First-principles data

HISS gives O-site Br in monoclinic HfO₂ (O site type: 3 × Hf at mean 2.08 Å, spin polarization 0 μB at q = +5 and 1 μB at q = +4) (remark: it has rearranged away from the named sites; a lower electronic state was found; one charge is never the lowest (negative U); an unsure charge correction; the host also self-traps holes; such values missed their lab check) a Franck-Condon photoionization energy for hole release from charge +5 of 3.14 eV.